Calculated properties

[LAK on r²SCAN geometries] amorphous 1:4:1 indium-gallium-zinc oxide, O atom (bonded to 1 In, 1 Ga and 1 Zn at 1.80 to 2.20 Å), defect-free quenched configuration #6 (remark: such values missed their lab check; a learned potential made the glass): electric quadrupole coupling constant C_Q of the O-17 nucleus = -3.71 MHz
[optB88-vdW//rev-vdW-DF2] the reaction Co(CO)2(NO)* → Co(CO)(NO)* + CO* on Co/Si-terminated CoSi2(110) (remark: the same calculation in rev-vdW-DF2 missed its lab check; the saddle has no imaginary mode on a rigid slab): energy barrier for the surface reaction from the adsorbed initial state = 0.01 eV
[r2SCAN] α-quartz SiO2 (P3_221, trigonal), B_i, total spin moment of 1 μB in the +2 charge state and 0 μB in the +1 charge state, with a metastable structure in the +2 charge state (remark: one charge is never the lowest (negative U); such values missed their lab check): ħΩ (charge +2, +2/+1 configuration coordinate) = 29 meV, ΔE_rel at q = +1, initial geometry q = +2 = 2.33 eV, mean number of phonons emitted (Huang–Rhys factor) on relaxing in charge state +1 from the charge +2 geometry = 53, ħΩ (charge +1, +2/+1 configuration coordinate) = 40 meV, free-to-bound emission linewidth at 0 K (electron capture in charge state +2) = 0.77 eV
[r²SCAN on HSE06 geometries] 4H-SiC, Mg_Si–B_Si pair, 4H polytype, charge 0, spin 3/2, on the quasi-cubic site of Si and the quasi-cubic site of Si, about C1 symmetry, nucleus: C with 1 B at 1.77 Å and 3 Si at 1.89 to 1.90 Å, 2.62 Å from the atom with the most spin (remark: the ground state is unsure): integrated spin magnetization in the atom's Voronoi volume = 0.116 electrons
[r²SCAN with semicore states] amorphous In-Ga oxide (In:Ga = 1:5), In atom (bonded to 6 O at 2.13 to 2.32 Å), defect-free, quenched sample 8 (remark: such values missed their lab check, which had only other elements; a learned potential made the glass): ¹¹⁵In NQCC (C_Q) = -157 MHz
[rev-vdW-DF2] RuH2(PF3)4(ads) → RuH(PF3)4(ads) + H(ads) on Al-terminated RuAl(100), C2H5-precovered at 4.3 nm⁻², simulation cell of 1.61 nm² in the surface plane (remark: this method missed its lab check on clean surfaces' barriers; the program warned about an electronic state): TS energy vs. gas-phase reactant = 0.79 eV
[TASK] H interstitial near the Ge(001) interface with HfO2, 3.8 Å into the amorphous HfO2 from interface 1, the upper (001) face of Ge against HfO2, bonded to 1 O at charge +1, bonded to 3 Hf at charge -1 (remark: one site in one model; includes a wider rearrangement of the stack; its rebonding leaves an atom further out short of a bond; its depth differs with its charge; the same calculation in HSE06 missed its lab check): effective U for charge state 0 = -1.97 eV
[RPBE on r²SCAN geometries] HfN (Fm-3m, cubic), vacancy-assisted Fe migration, N-site substitutional–vacancy pair, vacancy also on the N site (remark: the same calculation in r2SCAN missed its lab check): Q at fixed vacancy concentration = 2.38 eV
[r²SCAN-D4/SMD//B3LYP-D4] the aqueous oxidation of the Si-P bond of Si(OH)3-PH2 (a cluster model of phosphorus-doped silicon) by H2O2, 3 further explicit waters, etchant at 1 mol/L, multistep oxidation (remark: this method missed its lab check; in ωB97M-V/SMD it lies below a neighboring minimum, so is no barrier from that side): Gibbs free energy difference ΔG at 25 °C of transition state 1 (Si-O formation accompanied by H transfer) with respect to the sum of the isolated reactants = 57.5 kJ mol⁻¹
[transition-state theory on PBEsol] Nb_1 on Al(100) (remark: the same calculation in r2SCAN+rVV10 missed its lab check on barriers; the adatom is metastable, as it's lower once it enters or rearranges the surface; functionals disagree on its spin; the prefactor is assumed, and may be tenfold off; only a scale, as the barrier is under 3 kT): adatom-surface atom exchange rate per path at 400 °C = 1.2e+12 s⁻¹
[PBEsol] Rh (Fm-3m, cubic), randomly distributed substitutional Ge on Rh sites, concentration of 12.0 per 100 host sites: root-mean-square displacement of atoms from their ideal lattice positions = 0.08 Å, largest eigenvalue of the strain tensor relative to the volume-matched perfect crystal, in any cell, accurate to within 2 points = 0.5 %
[HSE06] α-Al2O3 (R-3c, rhombohedral), V_Al–Zn_Al pair, ground-state configuration in each charge state (remark: not checked against measurements): ΔV_rel (q = -2, E_F = E_V) = 10.2 Å^3, relaxation volume of the defect with charge -2, electron chemical potential at the CBM = -6.2 Å^3
[LAK on r²SCAN geometries] amorphous 1:1:2 indium-gallium-zinc oxide, O atom (bonded to 2 In and 2 Zn; 2.84 Å from the defect) at interstitial H (charge -1; as H on metal; nearest metals Ga at 1.7 Å, Zn at 2.2 Å, In at 2.2 Å, Zn at 2.8 Å and In at 3.1 Å) (remark: such values missed their lab check; a learned potential made the glass; usually not the lowest form at this charge; the sign means little, as η is near 1): electric quadrupole coupling constant C_Q of the O-17 nucleus = -1.01 MHz
[r2SCAN] Fe (Im-3m, cubic), pure shear stress on the (123) plane in the [-1-11] direction (remark: functionals differ widely for this metal): shear stress based on instantaneous area at a shear strain γ of 18.8% = 4.63 GPa, shear stress based on instantaneous area at a shear strain γ of 21% = 4.52 GPa, shear stress based on instantaneous area at a shear strain γ of 24.5% = 3.90 GPa
[HSE06] GaN, Ta_Ga, charge +1, spin 1/2, about Cs symmetry, nucleus: Ta with 4 N at 1.98 to 2.05 Å, part of the defect and with the most spin (remark: transition-metal guests' couplings missed their lab check; much of the isotropic part may be the PAW potential's error; the PAW potential made test molecules' isotropic parts too large; the orbital term is left out, and may be large; the isotropic part lacks core polarization; in a test radical the isotropic part was over 25% off the all-electron value): isotropic hyperfine coupling constant of ¹⁸¹Ta = -312 MHz
[optB88-vdW//rev-vdW-DF2] bond cleavage in CH3OH* to yield CH3O* and H* on Ir(111) with an acetylacetonate adlayer of 1.9 ligands nm⁻², 1.61 nm² cell, acac: acetylacetonate (remark: the same calculation in rev-vdW-DF2 missed its lab check on clean surfaces' barriers; the barrier may be too high, as the path starts above the reactants' lowest state): energy barrier for the surface reaction from the adsorbed initial state = 0.78 eV, reverse activation barrier from the separately adsorbed products = 0.67 eV
[r2SCAN] monoclinic ZrO2 (P21/c), F on O's site next to Mg on Zr's site, charge -1, on the O site with 3 Zr at 2.05 to 2.16 Å (remark: such values missed their lab check, which had only other elements): Zr 3d XPS binding energy shift from the pristine host (initial-state approximation, one atom 2.9 Å away from the defect center) = -0.06 eV, Zr 3d XPS binding energy shift from the pristine host (initial-state approximation, one atom 3.1 Å away from the defect center) = 0.11 eV, Zr 3d XPS binding energy shift from the pristine host (initial-state approximation, one atom 3.4 Å away from the defect center) = -0.35 eV, Zr 3d XPS binding energy shift from the pristine host (initial-state approximation, one atom 4.0 Å away from the defect center) = -0.38 eV
[LAK on r²SCAN geometries] amorphous 3:1:1 indium-gallium-zinc oxide, In atom (bonded to 5 O; 3.24 Å from the defect) at an O vacancy (charge +2; the missing O was bonded to 1 In, 1 Ga and 1 Zn; nearest metals In at 2.1 Å, Ga at 2.1 Å, Zn at 2.4 Å, In at 3.2 Å and Ga at 3.3 Å) (remark: such values missed their lab check, which had only other elements; a learned potential made the glass): ¹¹⁵In NQCC (C_Q) = -143 MHz
[PW6B95-D3(BJ)//ωB97X-D3(BJ)] the reactant complex of the gas-phase silylation Ni(tmeda)Cl2 + SiH2Cl2 → Ni(SiHCl2)(tmeda)Cl + HCl, triplet; tmeda: tetramethylethylenediamine (remark: not checked against measurements): H_rel (298 K, separated reactants as zero) = -28.3 kJ mol⁻¹
[r²SCAN+rVV10] clean (110) surface of molybdenum, band of the C-H stretch of CH3 bonded to N (the higher in wavenumber of 2 such; 2 modes per cell) at the reacting site before the step NMe2* → NMe* + CH3* (earlier: NMe2 is adsorbed alone), lateral cell size 1.1 nm²: mean internuclear distance r of the bonds taking part in the stretch = 1.099 Å, Cartesian IFC between the bonded atoms in the bond direction = 28.1 eV/Å²
[r²SCAN+rVV10] a shorted capacitor of polar (Pca21) Hf0.5Zr0.5O2 (001) between O-ended RuO2(100) electrodes, 8 cation planes thick, ordered alloy, rutile RuO2 strained to fit the film, abrupt single-domain model, polarization counted from cubic fluorite, with 1/2 O added and 1/2 H added for each outermost cation at its top interface, polarized toward the top interface (remark: the same calculation in HSE06 missed its lab check; sensitive to spin): Schottky barrier for electrons Φ_Bn (P away from the contact) = 3.73 eV, Schottky barrier for electrons Φ_Bn (P toward the contact) = 3.87 eV, hole barrier Φ_h at the interface with negative bound polarization charge = 0.93 eV, depth of the valence-band maximum below the electrode Fermi level (P toward the interface) = 0.78 eV
[PBEsol ΔSCF on HSE06 geometries] bilayer of a-Al2O3 on top of a-SiO2, O atom (bonded to 3 Al at 1.78 to 1.84 Å; 2.5 Å from the defect's centre; 5.3 Å into the amorphous Al2O3 from the interface) at an O vacancy (charge 0; 5.2 Å into the amorphous Al2O3 from the interface) in a stack (remark: atoms' shifts narrowly missed their lab check; one small model of the interface): O 1s CLS vs. the same atom with the defect absent = -0.26 eV, O 1s ΔBE, initial-state part (with defect minus without, same atom) = 0.05 eV, final-state component of the O 1s CLS vs. the same atom in the defect-free cell = -0.31 eV
[ωB97M-V//ωB97X-D3(BJ)] the gas-phase ligand exchange ZnH(C2H5) + SiH4 → ZnH2 + SiH3CH2CH3 (remark: not checked against measurements): H(TS) − H(separated reactants) at 298 K on the singlet (S = 0) surface = 129.1 kJ mol⁻¹
[r²SCAN-D4/SMD//B3LYP-D4 with no outer waters and a literature proton hydration energy] equilibrium [Sr(H3SiO4)(H2O)6]⁺ + H2O ⇌ [Sr(H3SiO4)(OH)(H2O)6] + H⁺ in aqueous solution, ligand, in any protonation state: silicate (remark: the same calculation in ωB97M-V/SMD missed its lab check; the method's mean absolute error on like measurements is 4.0 log units): pKa value at 25 °C = 14.4